Calculated properties

Task: estimate the r2SCAN meta-GGA result for the Ca-Ni-Al compound CaNi$_4$Al$_8$ (I4/mmm).
Answer: plasma frequency ω$_p$ 4.09 eV, √⟨v_F²⟩ 5.52 ×10⁵ m/s, bulk resistivity × electron mean free path 18.1 ×10⁻¹⁶ Ω m², smallest principal plasma frequency 3.50 eV, Drude plasma energy (maximum over directions) 4.36 eV and ρ × λ (best axis) 16.6 ×10⁻¹⁶ Ω m²

Q: What does r2SCAN meta-GGA give for Hf$_4$Ti$_2$In$_3$N$_3$ (hafnium titanium indium nitride) (C2/c)?
A: The plasma frequency ω$_p$ is 3.04 eV, the √⟨v_F²⟩ is 3.70 ×10⁵ m/s, the bulk resistivity × electron mean free path is 21.1 ×10⁻¹⁶ Ω m², the smallest principal plasma frequency is 2.83 eV, the Drude plasma energy (maximum over directions) is 3.14 eV and the ρ × λ (best axis) is 20.5 ×10⁻¹⁶ Ω m².

Task: estimate the r2SCAN meta-GGA result for Y2NiPt (Pmn21).
Answer: plasma frequency ω$_p$ 3.61 eV, √⟨v_F²⟩ 3.96 ×10⁵ m/s, bulk resistivity × electron mean free path 15.8 ×10⁻¹⁶ Ω m², smallest principal plasma frequency 2.88 eV, Drude plasma energy (maximum over directions) 4.07 eV and ρ × λ (best axis) 13.1 ×10⁻¹⁶ Ω m²

Task: estimate the r2SCAN meta-GGA result for RbPtPb2 (Cmcm).
Answer: plasma frequency ω$_p$ 3.39 eV, √⟨v_F²⟩ 5.76 ×10⁵ m/s, bulk resistivity × electron mean free path 25.8 ×10⁻¹⁶ Ω m², smallest principal plasma frequency 2.32 eV, Drude plasma energy (maximum over directions) 3.94 eV and ρ × λ (best axis) 18.9 ×10⁻¹⁶ Ω m²